Computed values

With DFT-HSE06, we obtain for an Al atom (bonded to 4 O at 1.73 to 1.86 Å; 4.3 Å from the defect's centre; 3.2 Å into the amorphous Al2O3 from the interface) at a Si dangling bond (backed by two Si and one O) (charge -1; 0.6 Å into the Si from the interface) in a stack of Al2O3 on Si(001) (remark: one small model of the interface) a ground-state IAO charge of Al of 1.37 e.
With HSE06 on HSE06+D3(BJ) geometries, we obtain for an Al atom (bonded to 5 O at 1.83 to 1.99 Å; 1.8 Å from the defect's centre; 2.2 Å into the amorphous Al2O3 from the interface) at an O dangling bond (backed by one Al) (charge -1; 1.4 Å into the amorphous Al2O3 from the interface) in a stack of a-Al2O3 on monolayer WSe2 (remark: one small model of the interface; includes a wider rearrangement of the stack; a bond of the stack has broken) a ground-state IAO charge of Al of 1.30 e.
Calculations on an Al atom (bonded to 4 O at 1.79 to 1.89 Å and 1 F at 1.83 Å; bonded to the added F; 1.4 Å into the amorphous Al2O3 from the interface) at a Ga dangling bond (backed by three As) with added F (charge 0; 0.6 Å into the In0.5Ga0.5As from the interface) in a stack of Al2O3 on In0.5Ga0.5As(110) with DFT-HSE06 (remark: one small model of the interface; the alloy is an ordered stand-in) yield a ground-state IAO charge of Al of 1.36 e.
With HSE06 on HSE06+D3(BJ) geometries, we obtain for an Al atom (bonded to 3 O at 1.68 to 1.92 Å and 1 F at 1.77 Å; bonded to the added F; 2.5 Å into the amorphous Al2O3 from the interface) at an O dangling bond (backed by two Al) with F in place of the O (charge 0; 2.0 Å into the amorphous Al2O3 from the interface) in a stack of a-Al2O3 on monolayer MoS2 (remark: one small model of the interface) a ground-state IAO charge of Al of 1.42 e.
Calculations on an Al atom (bonded to 4 O at 1.68 to 1.82 Å; 2.3 Å from the defect's centre; 1.1 Å into the amorphous Al2O3 from the interface) at an O vacancy with added H (charge +3; 0.6 Å into the amorphous Al2O3 from the interface) in a stack of all-amorphous Al2O3-on-SiO2 stack with DFT-HSE06 (remark: one small model of the interface; includes a wider rearrangement of the stack; atoms move off their sites; the passivant doesn't stay bonded at the defect) yield a ground-state IAO charge of Al of 1.39 e.
With DFT-HSE06, we obtain for an Al atom (bonded to 3 N at 1.81 Å; 2.4 Å from the defect's centre; 6.0 Å into the Al0.25Ga0.75N from the interface at the N face (000-1) of GaN) at an N vacancy (charge +3; 6.1 Å into the Al0.25Ga0.75N from the interface at the Ga face (0001) of GaN) in a stack of epitaxial Al0.25Ga0.75N constrained to the in-plane lattice of its GaN(0001) substrate (remark: one small model of the interface; the alloy is an ordered stand-in) a ground-state IAO charge of Al of 1.12 e.
With DFT-HSE06, we obtain for an Al atom (bonded to 1 H at 1.64 Å and 3 O at 1.72 to 1.78 Å; bonded to the added H; 1.8 Å into the amorphous Al2O3 from the interface) at an O vacancy with added 2 H (charge +2; 0.1 Å into the amorphous Al2O3 from the interface) in a stack of all-amorphous Al2O3-on-InGa3Zn2O8 stack (remark: one small model of the interface; includes a wider rearrangement of the stack) a ground-state IAO charge of Al of 1.24 e.